Calculated properties

Crystal; Symmetry; Case; Method; Remark; Result; expt.
B20 MnSi; -; -; r2SCAN; -; "density of states within about 0.4 eV of the Fermi energy 0.386 states/eV per atom; DOS spin polarization near EF -27.84 %; maximum atom-resolved spin moment 2.253 μ_B"; ordered moment 0.4 μB (B20, for Mn, approximate, helical ordered state)
orthorhombic Au₂Al; No. 62; (100) facet, thickness t = 13.6 Å; r2SCAN; doubtful; density of states within about 0.2 eV of the Fermi energy 0.255 states/eV per atom; -